Computed values

orthorhombic strontium gallium silicide (SrGaSi) (Pmmm, No. 47)
functional: optPBE-vdW
formation energy from the elements: -0.48 eV per atom

tetragonal ordered In0.2Al0.8Sb (I-4, No. 82)
functional: DFT (LDA)
formation energy from the elements: -0.13 eV per atom